Simulation summary

K2AgAuZrS4 [C222] by r²SCAN → theoretical band gap 1.86 eV